[rev-vdW-DF2] the reaction Ru(tmm)(CO)3(g) + H2(g) → Ru(s) + 2 C2H4(g) + 3 CO(g), tmm: trimethylenemethane (remark: this method missed its lab check, putting depositions too far uphill): ΔEel for the reaction = 2.69 eV, Gibbs reaction energy at 200 °C, all gases at 1 bar each = 0.31 eV, Gibbs reaction energy at 300 °C, all gases at 1 bar each = -0.17 eV, Gibbs reaction energy at 400 °C, all gases at 1 bar each = -0.64 eV
[rev-vdW-DF2] reaction Mo((CH3)3CN)2Cl2(g) + 3/4 (CH3)2NNH2(g) → Mo(s) + 5/2 CH3C(CH3)NH(g) + 3/4 CH3NCH2(g) + 1/4 CH3CN(g) + 2 HCl(g) (remark: this method missed its lab check, putting depositions too far uphill): ΔEel for the reaction = 3.12 eV, Gibbs reaction energy at 200 °C, all gases at 1 bar each = -0.16 eV, Gibbs reaction energy at 300 °C, all gases at 1 bar each = -0.76 eV, Gibbs reaction energy at 400 °C, all gases at 1 bar each = -1.35 eV
[optB88-vdW//rev-vdW-DF2] reaction Ir(C2H4)2(acac)(g) + 3/2 N2H4(g) → Ir(s) + 2 C2H4(g) + 3 HCN(g) + 2 CO(g) + 5 H2(g), acac: acetylacetonate (remark: this method missed its lab check, putting depositions too far uphill): ΔEel for the reaction = 6.12 eV, Gibbs reaction energy at 200 °C, all gases at 1 bar each = -1.92 eV, Gibbs reaction energy at 300 °C, all gases at 1 bar each = -3.28 eV, Gibbs reaction energy at 400 °C, all gases at 1 bar each = -4.64 eV
[RPBE//rev-vdW-DF2] the reaction NiCp2(g) + 2 SiH4(g) → NiSi2(s) + 2 CpH(g) + 3 H2(g) (remark: this method missed its lab check, putting depositions too far uphill): ΔEel for the reaction = -1.91 eV, Gibbs reaction energy at 200 °C, all gases at 1 bar each = -2.93 eV, Gibbs reaction energy at 300 °C, all gases at 1 bar each = -3.14 eV, Gibbs reaction energy at 400 °C, all gases at 1 bar each = -3.36 eV
[r2SCAN+rVV10//rev-vdW-DF2] the reaction MoOCl4(g) + 2 Si2Cl6(g) + 5 H2(g) → MoSi2(s) + SiCl4(g) + SiCl3OH(g) + 9 HCl(g) (remark: this method missed its lab check, putting depositions too far uphill): ΔEel for the reaction = 1.87 eV, Gibbs reaction energy at 200 °C, all gases at 1 bar each = -0.21 eV, Gibbs reaction energy at 300 °C, all gases at 1 bar each = -0.65 eV, Gibbs reaction energy at 400 °C, all gases at 1 bar each = -1.08 eV
[rev-vdW-DF2] the reaction Rh(CH2CHCHCH2)Cp(g) + 47/4 O2(g) → Rh(s) + 9 CO2(g) + 11/2 H2O(g) (remark: this method missed its lab check, putting depositions too far uphill): ΔEel for the reaction = -50.04 eV, Gibbs reaction energy at 200 °C, all gases at 1 bar each = -50.60 eV, Gibbs reaction energy at 300 °C, all gases at 1 bar each = -50.79 eV, Gibbs reaction energy at 400 °C, all gases at 1 bar each = -50.99 eV
[optB88-vdW//rev-vdW-DF2] reaction 8/3 RuAl(s) + RuO4(g) → 4/3 Al2O3(s) + 11/3 Ru(s) (remark: this method missed its lab check, putting depositions too far uphill): ΔEel for the reaction = -15.32 eV, Gibbs reaction energy at 200 °C, all gases at 1 bar each = -14.00 eV, Gibbs reaction energy at 300 °C, all gases at 1 bar each = -13.75 eV, Gibbs reaction energy at 400 °C, all gases at 1 bar each = -13.49 eV
[rev-vdW-DF2] reaction Ir(C2H4)2Cp(g) + AlI3(g) + 1/2 H2(g) → IrAl(s) + CpH(g) + 2 C2H4(g) + 3/2 I2(g) (remark: this method missed its lab check, putting depositions too far uphill): ΔEel for the reaction = 0.81 eV, Gibbs reaction energy at 200 °C, all gases at 1 bar each = -0.63 eV, Gibbs reaction energy at 300 °C, all gases at 1 bar each = -0.92 eV, Gibbs reaction energy at 400 °C, all gases at 1 bar each = -1.20 eV
[rev-vdW-DF2] reaction 8 Al(CH3CH(CH2)CH3)3(g) + 1/2 [Ta(CH3O)5]2(g) → Al3Ta(s) + 5 Al(CH3CH(CH2)CH3)2(CH3O)(g) + 14 CH3C(CH2)CH3(g) + 7 H2(g) (remark: this method missed its lab check, putting depositions too far uphill): ΔEel for the reaction = 8.84 eV, Gibbs reaction energy at 200 °C, all gases at 1 bar each = -5.80 eV, Gibbs reaction energy at 300 °C, all gases at 1 bar each = -8.42 eV, Gibbs reaction energy at 400 °C, all gases at 1 bar each = -11.05 eV
[rev-vdW-DF2] reaction Co(iPr-dad)2(g) + 2 SiH2I2(g) → CoSi2(s) + 3 CH3CCH(g) + 2 CH3CN(g) + 1/2 C2H4(g) + 2 HCN(g) + 5 H2(g) + 4 HI(g), iPr-dad: 1,4-diisopropyl-1,4-diazabutadiene (remark: this method missed its lab check, putting depositions too far uphill): ΔEel for the reaction = 13.76 eV, Gibbs reaction energy at 200 °C, all gases at 1 bar each = 2.30 eV, Gibbs reaction energy at 300 °C, all gases at 1 bar each = 0.30 eV, Gibbs reaction energy at 400 °C, all gases at 1 bar each = -1.70 eV
[optB88-vdW//rev-vdW-DF2] reaction 2 Al(CH3CH(CH2)CH3)3(g) + Ni(Me-amd)2(g) → Ni(s) + 2 Al(CH3CH(CH2)CH3)2(Me-amd)(g) + 2 CH3C(CH2)CH3(g) + H2(g), Me-amd: N,N'-dimethylacetamidinate (remark: this method missed its lab check, putting depositions too far uphill): ΔEel for the reaction = -2.64 eV, Gibbs reaction energy at 200 °C, all gases at 1 bar each = -4.17 eV, Gibbs reaction energy at 300 °C, all gases at 1 bar each = -4.44 eV, Gibbs reaction energy at 400 °C, all gases at 1 bar each = -4.71 eV
[optB88-vdW//rev-vdW-DF2] reaction 7 Al(CH3CH(CH2)CH3)3(g) + Ti(N(CH3)2)4(g) → Al3Ti(s) + 4 Al(CH3CH(CH2)CH3)2(N(CH3)2)(g) + 13/2 CH3CH(CH3)CH3(g) + 13/2 CH3C(CH2)CH3(g) (remark: this method missed its lab check, putting depositions too far uphill): ΔEel for the reaction = -0.68 eV, Gibbs reaction energy at 200 °C, all gases at 1 bar each = -7.19 eV, Gibbs reaction energy at 300 °C, all gases at 1 bar each = -8.49 eV, Gibbs reaction energy at 400 °C, all gases at 1 bar each = -9.76 eV
[rev-vdW-DF2] the reaction Sc(acac)3(g) + 6 Al(CH3CH(CH2)CH3)3(g) → Al3Sc(s) + 3 Al(CH3CH(CH2)CH3)2(acac)(g) + 6 CH3CH(CH3)CH3(g) + 6 CH3C(CH2)CH3(g), acac: acetylacetonate (remark: this method missed its lab check, putting depositions too far uphill): ΔEel for the reaction = -2.06 eV, Gibbs reaction energy at 200 °C, all gases at 1 bar each = -7.81 eV, Gibbs reaction energy at 300 °C, all gases at 1 bar each = -8.95 eV, Gibbs reaction energy at 400 °C, all gases at 1 bar each = -10.06 eV
[r2SCAN+rVV10//rev-vdW-DF2] reaction TiBr4(g) + Si2Cl6(g) + 5 H2(g) → TiSi2(s) + 4 HBr(g) + 6 HCl(g) (remark: this method missed its lab check, putting depositions too far uphill): ΔEel for the reaction = 8.05 eV, Gibbs reaction energy at 200 °C, all gases at 1 bar each = 5.84 eV, Gibbs reaction energy at 300 °C, all gases at 1 bar each = 5.40 eV, Gibbs reaction energy at 400 °C, all gases at 1 bar each = 4.97 eV
[optB88-vdW//rev-vdW-DF2] reaction Ta(CH3)3Cl2(g) + 3/2 Si2H6(g) → TaSi2(s) + SiCl2(g) + 3 H2(g) + 3 CH4(g) (remark: this method missed its lab check, putting depositions too far uphill): ΔEel for the reaction = -2.44 eV, Gibbs reaction energy at 200 °C, all gases at 1 bar each = -4.58 eV, Gibbs reaction energy at 300 °C, all gases at 1 bar each = -5.03 eV, Gibbs reaction energy at 400 °C, all gases at 1 bar each = -5.48 eV
[r2SCAN+rVV10//rev-vdW-DF2] reaction 1/2 [Cu(iPr-amd)]2(g) + 3 Al(CH3)3(g) → CuAl2(s) + Al(iPr-amd)(CH3)2(g) + 7/4 C2H4(g) + 7/2 CH4(g), iPr-amd: N,N'-diisopropylacetamidinate (remark: this method missed its lab check, putting depositions too far uphill): ΔEel for the reaction = -3.21 eV, Gibbs reaction energy at 200 °C, all gases at 1 bar each = -4.21 eV, Gibbs reaction energy at 300 °C, all gases at 1 bar each = -4.43 eV, Gibbs reaction energy at 400 °C, all gases at 1 bar each = -4.63 eV
[optB88-vdW//rev-vdW-DF2] reaction of gaseous WCl5 with 9/4 Si2H6(g) to give solid WSi2, 5/2 SiCl2(g) and 27/4 H2(g) (remark: this method missed its lab check, putting depositions too far uphill): ΔEel for the reaction = -0.78 eV, Gibbs reaction energy at 200 °C, all gases at 1 bar each = -4.38 eV, Gibbs reaction energy at 300 °C, all gases at 1 bar each = -5.05 eV, Gibbs reaction energy at 400 °C, all gases at 1 bar each = -5.72 eV
[rev-vdW-DF2] the reaction 3 RhCp(CO)2(g) + 4 SiH3CH3(g) → Rh3Si4(s) + 19/5 CpH(g) + 6 CO(g) + 81/10 H2(g) (remark: this method missed its lab check, putting depositions too far uphill): ΔEel for the reaction = 2.22 eV, Gibbs reaction energy at 200 °C, all gases at 1 bar each = -4.85 eV, Gibbs reaction energy at 300 °C, all gases at 1 bar each = -6.12 eV, Gibbs reaction energy at 400 °C, all gases at 1 bar each = -7.39 eV